1. Zn2Cd2Se3Te (Pmm2): DFT (PBE) formation energy per atom -0.59 eV/atom
2. Co1 Mg1 O2 (R-3m): DFT (PBEsol) wavenumber of the lowest-lying optical phonon at the Brillouin zone centre (negative if imaginary) 224.0 cm^-1
3. Ca2 F8 Ge1 Sn1 (P4mm), under 3 GPa pressure: r2SCAN+rVV10 cell parameter a 4.075 Å, cell parameter along the c axis 9.323 Å, ρ 4.542 g/cm3, mean nearest-neighbour distance 2.141 Å, shortest Sn–X distance (X in the first shell) 2.104 Å, longest Sn–X distance (X = first-shell neighbor) 2.187 Å
4. Al2 N1 P1 (P3m1): RPBE compression modulus 103 GPa